SevenNet-0 (machine-learned potential) gives ordered CdS0.5Se0.5 (R-3m, no. 166) (+4.5% shear deformation between [1-100] and [11-20]) a strain-induced change in total energy of 3.248 meV/atom and a shear stress of 1.039 GPa.

GFN1-xTB (tight binding) predicts that Sn3Si2 (R-3m) (+1% biaxial strain in the (0001) plane) has a strain-induced change in total energy of 1.715 meV/atom and an average in-plane normal stress (+ tensile, − compressive) of 1.018 GPa.

r²SCAN gives Hg3ZnS2Se2 (P3m1, no. 156) (uniaxially strained by +0.5% along [1-100]) a strain-induced change in total energy of 0.061 meV/atom and an axial stress under uniaxial loading (tensile positive) of 0.185 GPa.

SevenNet-l3i5 (machine-learned potential) predicts that TiPdAu (I4mm) (-3% uniaxial strain along [110], other dimensions held) has a strain-induced change in total energy of 11.77 meV/atom and an axial stress under uniaxial loading (tensile positive) of -8.140 GPa.

PET-OMat-S (machine-learned potential) gives Y2CuGe6 (Amm2) (-2% uniaxial strain along [010]) a strain-induced change in total energy of 2.588 meV/atom and an axial stress under uniaxial loading (tensile positive) of -2.052 GPa.

HSE06 predicts that Y4Rh2Co2BC (I4/mmm) (-1% uniaxial strain along [001]) (remark: doubtful) has a strain-induced change in total energy of 1.651 meV/atom and an axial stress under uniaxial loading (tensile positive) of -3.005 GPa.

r²SCAN gives Sn5S2Se2Te (R3m, no. 160) (-0.8% equibiaxial strain in (10-10)) (remark: doubtful: the cells may differ in a second way, such as a distortion that only some of them made, so their differences needn't come from the stated change) a strain-induced change in total energy of -1.298 meV/atom and an average in-plane normal stress (+ tensile, − compressive) of 0.497 GPa.

PET-OMat-S+D3(BJ) (machine-learned potential) gives Ba2ZnS3 (Pnma) (+0.8% biaxial strain in the (001) plane) a strain-induced change in total energy of 0.840 meV/atom and an average in-plane normal stress (+ tensile, − compressive) of 0.627 GPa.

PET-MAD-S 1.6 (machine-learned potential) gives CuAgB2Se4 (I-4, no. 82) (+1% equibiaxial strain in (001)) a strain-induced change in total energy of 1.192 meV/atom and an average in-plane normal stress (+ tensile, − compressive) of 1.039 GPa.

MACE-MPA-0 (machine-learned potential) predicts that V2Pt3 (Immm, no. 71) (-1.5% equibiaxial strain in (100)) has a strain-induced change in total energy of 9.354 meV/atom and an average in-plane normal stress (+ tensile, − compressive) of -6.890 GPa.

PBEsol predicts that HfOS (P2_13, no. 198) (uniaxially strained by -1.5% along [001]) has a strain-induced change in total energy of 1.635 meV/atom and an axial stress under uniaxial loading (tensile positive) of -2.318 GPa.

PET-OMat-S+D3(BJ) (machine-learned potential) predicts that ordered Sn0.75Ge0.25O2 (Pmmm, no. 47) (-0.5% equibiaxial strain in (010)) has a strain-induced change in total energy of 0.883 meV/atom and an average in-plane normal stress (+ tensile, − compressive) of -2.443 GPa.